We ran LAK on r2SCAN geometries on an O atom (bonded to 1 In, 1 Ga and 2 Zn; 3.35 Å from the defect) at an O vacancy holding one H (charge -1; as H on metal; the missing O was bonded to 1 In, 1 Ga and 1 Zn; nearest metals Ga at 1.8 Å, Zn at 2.1 Å, In at 2.6 Å, Zn at 2.7 Å and Zn at 3.3 Å) in InGaZnO4 (amorphous) (remark: such values missed their lab check; a learned potential made the glass; it may ionize in a larger cell; metals trap two of the electrons, and in HSE06 such forms are almost never as stable as charge +1; includes a lasting rearrangement of the glass) and found that its quadrupole coupling C_Q of ¹⁷O is 2.05 MHz.